Relaxed structures from a DFT study of PH3 adsorbed on bare Cu(110)

They can include metastable forms and reference structures, such as a clean host or a free molecule. Learned potentials proposed many of the starting structures, and made any amorphous part.

A slab (Cu72H3P), relaxed in r2SCAN+rVV10 with the first 24 atoms held:
76
Lattice="10.07 0 0 0 10.6809 0 0 0 23" pbc="T T F"
Cu 1.259 1.78 5
Cu 3.776 1.78 5
Cu 6.294 1.78 5
Cu 8.811 1.78 5
Cu 1.259 5.34 5
Cu 3.776 5.34 5
Cu 6.294 5.34 5
Cu 8.811 5.34 5
Cu 1.259 8.901 5
Cu 3.776 8.901 5
Cu 6.294 8.901 5
Cu 8.811 8.901 5
Cu 0 0 6.259
Cu 2.518 0 6.259
Cu 5.035 0 6.259
Cu 7.553 0 6.259
Cu 0 3.56 6.259
Cu 2.518 3.56 6.259
Cu 5.035 3.56 6.259
Cu 7.553 3.56 6.259
Cu 0 7.121 6.259
Cu 2.518 7.121 6.259
Cu 5.035 7.121 6.259
Cu 7.553 7.121 6.259
Cu 1.258 1.778 7.511
Cu 3.776 1.778 7.511
Cu 6.295 1.779 7.501
Cu 8.809 1.778 7.502
Cu 1.26 5.341 7.508
Cu 3.774 5.341 7.507
Cu 6.292 5.341 7.507
Cu 8.813 5.341 7.507
Cu 1.258 8.903 7.512
Cu 3.776 8.903 7.511
Cu 6.295 8.903 7.502
Cu 8.809 8.903 7.503
Cu 2.517 0 8.761
Cu 5.04 0 8.761
Cu 7.551 0 8.8
Cu 10.065 0 8.761
Cu 0.003 3.563 8.755
Cu 2.517 3.561 8.758
Cu 5.03 3.564 8.754
Cu 7.552 3.564 8.753
Cu 0.002 7.119 8.755
Cu 2.517 7.121 8.759
Cu 5.031 7.118 8.755
Cu 7.552 7.119 8.754
Cu 6.288 1.788 10.046
Cu 8.813 1.786 10.049
Cu 6.29 8.895 10.049
Cu 1.26 1.784 10.067
Cu 3.772 1.784 10.066
Cu 1.259 5.341 10.067
Cu 3.773 5.341 10.066
Cu 6.289 5.341 10.061
Cu 8.813 5.341 10.062
Cu 1.26 8.897 10.067
Cu 3.772 8.896 10.067
Cu 8.812 8.897 10.052
Cu 2.516 0 11.204
Cu 2.516 3.563 11.203
Cu 5.035 3.561 11.197
Cu 7.551 3.564 11.189
Cu 10.067 3.561 11.197
Cu 2.516 7.118 11.204
Cu 5.035 7.121 11.197
Cu 7.551 7.116 11.189
Cu 10.067 7.121 11.198
Cu 0.01 10.679 11.187
Cu 5.021 10.679 11.185
Cu 7.548 0.004 11.266
P 7.468 0.072 13.462
H 6.325 0.575 14.125
H 8.429 0.821 14.179
H 7.586 9.546 14.186

A slab (Cu72H3P), relaxed in r2SCAN+rVV10 with the first 24 atoms held:
76
Lattice="10.07 0 0 0 10.6809 0 0 0 23" pbc="T T F"
Cu 1.259 1.78 5
Cu 3.776 1.78 5
Cu 6.294 1.78 5
Cu 8.811 1.78 5
Cu 1.259 5.34 5
Cu 3.776 5.34 5
Cu 6.294 5.34 5
Cu 8.811 5.34 5
Cu 1.259 8.901 5
Cu 3.776 8.901 5
Cu 6.294 8.901 5
Cu 8.811 8.901 5
Cu 0 0 6.259
Cu 2.518 0 6.259
Cu 5.035 0 6.259
Cu 7.553 0 6.259
Cu 0 3.56 6.259
Cu 2.518 3.56 6.259
Cu 5.035 3.56 6.259
Cu 7.553 3.56 6.259
Cu 0 7.121 6.259
Cu 2.518 7.121 6.259
Cu 5.035 7.121 6.259
Cu 7.553 7.121 6.259
Cu 1.259 1.778 7.511
Cu 3.777 1.778 7.511
Cu 6.296 1.778 7.502
Cu 8.81 1.778 7.502
Cu 1.261 5.341 7.508
Cu 3.775 5.341 7.507
Cu 6.293 5.341 7.508
Cu 8.813 5.341 7.507
Cu 1.259 8.903 7.511
Cu 3.777 8.903 7.511
Cu 6.296 8.903 7.502
Cu 8.81 8.903 7.502
Cu 2.518 0 8.761
Cu 5.04 0 8.761
Cu 7.553 0 8.8
Cu 10.066 0 8.761
Cu 0.004 3.563 8.755
Cu 2.518 3.561 8.759
Cu 5.032 3.563 8.755
Cu 7.553 3.563 8.753
Cu 0.004 7.118 8.755
Cu 2.518 7.121 8.758
Cu 5.032 7.118 8.755
Cu 7.553 7.118 8.754
Cu 6.292 1.786 10.049
Cu 8.815 1.786 10.048
Cu 6.292 8.895 10.049
Cu 8.815 8.896 10.049
Cu 1.262 1.785 10.067
Cu 3.774 1.785 10.066
Cu 1.262 5.341 10.066
Cu 3.775 5.341 10.067
Cu 6.291 5.341 10.061
Cu 8.815 5.341 10.062
Cu 1.262 8.897 10.066
Cu 3.774 8.897 10.066
Cu 0.014 0.001 11.186
Cu 2.518 0 11.204
Cu 5.024 0.001 11.184
Cu -0.001 3.562 11.197
Cu 2.518 3.563 11.204
Cu 5.037 3.56 11.197
Cu 7.553 3.566 11.188
Cu 0 7.12 11.197
Cu 2.518 7.119 11.204
Cu 5.037 7.122 11.197
Cu 7.553 7.118 11.189
Cu 7.554 -0.001 11.267
P 7.578 0.048 13.464
H 8.109 1.185 14.112
H 8.298 9.743 14.176
H 6.377 10.642 14.208

A slab (Cu72H3P), relaxed in rev-vdW-DF2 with the first 24 atoms held:
76
Lattice="10.204 0 0 0 10.8229 0 0 0 23.3059" pbc="T T F"
Cu 1.276 1.804 5.066
Cu 3.826 1.804 5.066
Cu 6.378 1.804 5.066
Cu 8.928 1.804 5.066
Cu 1.276 5.411 5.066
Cu 3.826 5.411 5.066
Cu 6.378 5.411 5.066
Cu 8.928 5.411 5.066
Cu 1.276 9.019 5.066
Cu 3.826 9.019 5.066
Cu 6.378 9.019 5.066
Cu 8.928 9.019 5.066
Cu 0 0 6.342
Cu 2.551 0 6.342
Cu 5.102 0 6.342
Cu 7.653 0 6.342
Cu 0 3.607 6.342
Cu 2.551 3.607 6.342
Cu 5.102 3.607 6.342
Cu 7.653 3.607 6.342
Cu 0 7.216 6.342
Cu 2.551 7.216 6.342
Cu 5.102 7.216 6.342
Cu 7.653 7.216 6.342
Cu 1.274 1.802 7.603
Cu 3.827 1.802 7.612
Cu 6.378 1.802 7.612
Cu 8.931 1.802 7.603
Cu 1.278 5.412 7.609
Cu 3.829 5.412 7.609
Cu 6.376 5.412 7.609
Cu 8.927 5.412 7.609
Cu 1.274 9.021 7.604
Cu 3.827 9.021 7.613
Cu 6.378 9.021 7.612
Cu 8.931 9.021 7.604
Cu 0 0 8.918
Cu 2.547 0 8.871
Cu 5.102 0 8.874
Cu 7.658 0 8.871
Cu 0 3.611 8.867
Cu 2.554 3.611 8.869
Cu 5.102 3.609 8.872
Cu 7.65 3.611 8.869
Cu 0 7.213 8.868
Cu 2.554 7.213 8.869
Cu 5.102 7.214 8.873
Cu 7.65 7.213 8.869
Cu 1.28 1.809 10.179
Cu 3.831 1.81 10.197
Cu 6.374 1.81 10.197
Cu 8.925 1.809 10.181
Cu 1.278 5.411 10.194
Cu 3.828 5.412 10.198
Cu 6.377 5.412 10.198
Cu 8.926 5.411 10.193
Cu 1.278 9.016 10.183
Cu 3.831 9.012 10.197
Cu 6.374 9.012 10.196
Cu 8.927 9.016 10.183
Cu 0 3.61 11.338
Cu 2.55 3.608 11.346
Cu 7.655 3.607 11.347
Cu 0 7.211 11.337
Cu 2.549 7.216 11.347
Cu 7.655 7.216 11.347
Cu 2.57 10.821 11.327
Cu 7.636 10.821 11.325
Cu 0.001 0.005 11.415
Cu 5.102 0 11.351
Cu 5.102 3.611 11.353
Cu 5.102 7.212 11.354
P 0.035 0.041 13.642
H 0.986 0.851 14.325
H 0.28 9.65 14.341
H 9.094 0.452 14.384

A slab (Cu72H3P), relaxed in vdW-DF2 with the first 24 atoms held:
76
Lattice="10.6168 0 0 0 11.2608 0 0 0 24.2489" pbc="T T F"
Cu 1.327 1.877 5.271
Cu 3.981 1.877 5.271
Cu 6.636 1.877 5.271
Cu 9.289 1.877 5.271
Cu 1.327 5.63 5.271
Cu 3.981 5.63 5.271
Cu 6.636 5.63 5.271
Cu 9.289 5.63 5.271
Cu 1.327 9.384 5.271
Cu 3.981 9.384 5.271
Cu 6.636 9.384 5.271
Cu 9.289 9.384 5.271
Cu 0 0 6.599
Cu 2.655 0 6.599
Cu 5.308 0 6.599
Cu 7.963 0 6.599
Cu 0 3.753 6.599
Cu 2.655 3.753 6.599
Cu 5.308 3.753 6.599
Cu 7.963 3.753 6.599
Cu 0 7.508 6.599
Cu 2.655 7.508 6.599
Cu 5.308 7.508 6.599
Cu 7.963 7.508 6.599
Cu 1.322 1.873 7.918
Cu 3.982 1.877 7.925
Cu 6.636 1.877 7.925
Cu 9.295 1.873 7.918
Cu 1.33 5.63 7.923
Cu 3.983 5.63 7.923
Cu 6.635 5.63 7.922
Cu 9.288 5.63 7.923
Cu 1.322 9.388 7.918
Cu 3.982 9.384 7.926
Cu 6.636 9.384 7.925
Cu 9.295 9.388 7.918
Cu 2.65 0 9.211
Cu 5.309 0 9.22
Cu 7.968 0 9.211
Cu 0 3.756 9.216
Cu 2.656 3.756 9.218
Cu 5.309 3.759 9.222
Cu 7.962 3.756 9.218
Cu 0 7.505 9.216
Cu 2.656 7.505 9.218
Cu 5.309 7.502 9.222
Cu 7.961 7.505 9.218
Cu 0 0 9.3
Cu 1.33 1.873 10.614
Cu 3.99 1.892 10.621
Cu 6.628 1.892 10.621
Cu 9.289 1.872 10.617
Cu 1.329 5.63 10.626
Cu 3.981 5.63 10.631
Cu 6.638 5.63 10.631
Cu 9.289 5.63 10.625
Cu 1.331 9.388 10.613
Cu 3.99 9.369 10.622
Cu 6.628 9.37 10.621
Cu 9.288 9.388 10.616
Cu 2.7 0.001 11.748
Cu 7.921 0 11.745
Cu 5.309 0 11.786
Cu 0 3.752 11.777
Cu 2.65 3.751 11.786
Cu 5.309 3.763 11.795
Cu 7.968 3.751 11.787
Cu 0 7.509 11.777
Cu 2.65 7.509 11.786
Cu 5.309 7.498 11.795
Cu 7.968 7.51 11.787
Cu 0 -0.001 11.897
P 0.065 11.253 14.213
H 0.672 1.082 14.882
H 0.755 10.211 14.876
H 9.491 11.205 14.98

A slab (Cu72H3P), relaxed in RPBE with the first 24 atoms held:
76
Lattice="10.3882 0 0 0 11.0184 0 0 0 23.7268" pbc="T T F"
Cu 1.299 1.836 5.158
Cu 3.895 1.836 5.158
Cu 6.493 1.836 5.158
Cu 9.089 1.836 5.158
Cu 1.299 5.509 5.158
Cu 3.895 5.509 5.158
Cu 6.493 5.509 5.158
Cu 9.089 5.509 5.158
Cu 1.299 9.182 5.158
Cu 3.895 9.182 5.158
Cu 6.493 9.182 5.158
Cu 9.089 9.182 5.158
Cu 0 0 6.457
Cu 2.598 0 6.457
Cu 5.194 0 6.457
Cu 7.792 0 6.457
Cu 0 3.672 6.457
Cu 2.598 3.672 6.457
Cu 5.194 3.672 6.457
Cu 7.792 3.672 6.457
Cu 0 7.346 6.457
Cu 2.598 7.346 6.457
Cu 5.194 7.346 6.457
Cu 7.792 7.346 6.457
Cu 1.296 1.833 7.737
Cu 3.896 1.835 7.742
Cu 6.493 1.835 7.742
Cu 9.093 1.832 7.737
Cu 1.3 5.509 7.74
Cu 3.897 5.509 7.74
Cu 6.492 5.509 7.74
Cu 9.088 5.509 7.739
Cu 1.296 9.186 7.737
Cu 3.896 9.183 7.742
Cu 6.493 9.183 7.742
Cu 9.093 9.186 7.737
Cu 2.593 0 9.026
Cu 5.194 0 9.029
Cu 7.795 0 9.026
Cu 0 3.674 9.023
Cu 2.599 3.674 9.025
Cu 5.194 3.675 9.027
Cu 7.79 3.674 9.024
Cu 0 7.345 9.023
Cu 2.599 7.345 9.025
Cu 5.194 7.344 9.027
Cu 7.79 7.345 9.024
Cu 0 0 9.094
Cu 1.299 1.837 10.366
Cu 3.9 1.844 10.373
Cu 6.489 1.844 10.373
Cu 9.088 1.837 10.365
Cu 1.302 5.509 10.368
Cu 3.896 5.509 10.376
Cu 6.491 5.509 10.375
Cu 9.087 5.509 10.369
Cu 1.299 9.182 10.367
Cu 3.9 9.174 10.373
Cu 6.489 9.174 10.373
Cu 9.089 9.181 10.365
Cu 2.619 0 11.512
Cu 5.194 0 11.538
Cu 7.769 0 11.516
Cu 0.001 3.679 11.527
Cu 2.596 3.674 11.537
Cu 5.194 3.678 11.543
Cu 7.793 3.675 11.536
Cu 0.001 7.339 11.527
Cu 2.595 7.345 11.536
Cu 5.194 7.341 11.543
Cu 7.793 7.343 11.536
Cu -0.001 0.001 11.658
P 10.342 0.002 13.922
H 9.648 1.036 14.613
H 9.758 9.92 14.612
H 1.151 0.065 14.695
